## SnGe₃O₈ (No. 10), zirconium incorporated on the tin sublattice (ZrSn), 1 in every 4 substituted
r2SCAN+D3(BJ) results
ΔE_sub: -4.88 eV

## SrB2PtO6 (R-3), In substituting for B, 1 in 8
r2SCAN+rVV10 results
ΔE_sub: 3.96 eV

## Pd2Sb (Cc), Bi substituting for Sb (9-fold site), 1 in 12
BEEF-vdW results
remark: doubtful: it includes the strain energy of another functional's geometry
ΔE_sub: 0.72 eV

## CoYC (No. 131), oxygen incorporated on the carbon sublattice (OC), 1 in every 8 substituted
PBEsol results
ΔE_sub: -4.34 eV